DFT results

cubic GaP, Ti atom occupying a Ga lattice site, global-minimum configuration found for each charge state by r²SCAN (remark: not checked against measurements) → isotropic principal value of the elastic dipole (positive if it expands the crystal) (charge -1, Fermi level at the valence band top) 3.4 eV
zinc-blende Si₀.₅Ge₀.₅ in F4̄3m, Hg atom occupying a Si lattice site, alloy with ordered site occupancies, energetically preferred defect structure taken separately for each charge by r²SCAN (remark: not checked against measurements) → isotropic principal value of the elastic dipole (positive if it expands the crystal) (charge -2, Fermi level at the valence band top) 6.0 eV
osbornite (TiN), Al atom occupying a Ti lattice site by RPBE (remark: not checked against measurements) → isotropic principal value of the elastic dipole (positive if it expands the crystal) -2.9 eV
fcc Cu, substitutional P impurity by RPBE (remark: the same calculation in PBEsol missed its lab check) → isotropic principal value of the elastic dipole (positive if it expands the crystal) 0.7 eV
rock-salt MgO, Au atom occupying a Mg lattice site, global-minimum configuration found for each charge state by r²SCAN (remark: not checked against measurements) → isotropic principal value of the elastic dipole (positive if it expands the crystal) (charge -1, Fermi level at the valence band top) 15.3 eV
3C-SiC, Li interstitial, in the lowest-energy configuration along its migration path by HSE06 (remark: not checked against measurements) → isotropic principal value of the elastic dipole (positive if it expands the crystal) (charge +1, Fermi level at the valence band top) 6.7 eV
anatase TiO₂, Bi atom occupying a Ti lattice site, global-minimum configuration found for each charge state by DD-r2SCAN (remark: not checked against measurements) → isotropic principal value of the elastic dipole (positive if it expands the crystal) (charge +1, Fermi level at the valence band top) 15.0 eV
Au in Fm3̄m, substitutional Cr impurity by PBEsol (remark: this method missed its lab check) → isotropic principal value of the elastic dipole (positive if it expands the crystal) -2.4 eV
Pt in Fm-3m, Au on Pt's site by RPBE (remark: the same calculation in PBEsol missed its lab check) → isotropic principal value of the elastic dipole (positive if it expands the crystal) 3.2 eV
Mo in Im-3m, Cr on Mo's site by PBEsol (remark: this method missed its lab check) → isotropic principal value of the elastic dipole (positive if it expands the crystal) -6.5 eV
rock-salt TiC in Fm-3m, F on C's site by PBEsol (remark: not checked against measurements) → isotropic principal value of the elastic dipole (positive if it expands the crystal) 5.1 eV
face-centered cubic Rh, substitutional Pt impurity by PBEsol (remark: this method missed its lab check) → isotropic principal value of the elastic dipole (positive if it expands the crystal) 2.8 eV
face-centered cubic Co, substitutional In impurity by RPBE (remark: this method missed its lab check) → isotropic principal value of the elastic dipole (positive if it expands the crystal) 11.1 eV
fcc Ni, substitutional Ag impurity by PBEsol (remark: the same calculation in RPBE missed its lab check) → isotropic principal value of the elastic dipole (positive if it expands the crystal) 9.2 eV
B2 RuAl in Pm-3m, Ir on Al's site by r²SCAN (remark: not checked against measurements) → isotropic principal value of the elastic dipole (positive if it expands the crystal) 4.0 eV
NiSi2 in Fm-3m, Mg on Ni's site by r²SCAN (remark: not checked against measurements) → isotropic principal value of the elastic dipole (positive if it expands the crystal) 18.2 eV
cubic ZrN, Ru atom occupying a Zr lattice site by r²SCAN (remark: not checked against measurements) → isotropic principal value of the elastic dipole (positive if it expands the crystal) -6.3 eV
B20 CoSi, W atom occupying a Co lattice site by RPBE (remark: not checked against measurements) → isotropic principal value of the elastic dipole (positive if it expands the crystal) 14.4 eV
B2 NiAl, P atom occupying a Ni lattice site by PBEsol (remark: not checked against measurements) → isotropic principal value of the elastic dipole (positive if it expands the crystal) 5.4 eV
c-Si, substitutional Ta impurity, global-minimum configuration found for each charge state by r²SCAN → isotropic principal value of the elastic dipole (positive if it expands the crystal) (charge -1, Fermi level at the valence band top) 5.5 eV
zinc-blende InP in F-43m, interstitial Si, in the lowest form on its migration path by HSE06 (remark: a rival form or path lies close; the same calculation in r2SCAN missed its lab check) → isotropic principal value of the elastic dipole (positive if it expands the crystal) (charge +2, Fermi level at the valence band top) 9.2 eV
zinc-blende GaAs in F4̄3m, missing Ga atom, global-minimum configuration found for each charge state by r²SCAN → isotropic principal value of the elastic dipole (positive if it expands the crystal) (charge -3, Fermi level at the valence band top) -6.0 eV
Al in Fm3̄m, substitutional Hf impurity by RPBE (remark: the same calculation in PBEsol missed its lab check) → isotropic principal value of the elastic dipole (positive if it expands the crystal) 3.2 eV
Nb in Im-3m, Ge on Nb's site by PBEsol (remark: this method missed its lab check) → isotropic principal value of the elastic dipole (positive if it expands the crystal) -4.1 eV